MnRu3Ga2 (P-3m1) was studied in WC, where its net magnetic moment equals 0.40 μB per atom.
Within r²SCAN, CaCo3B (Pm-3m, no. 221) is found to have a net magnetic moment of 0.82 μB per atom.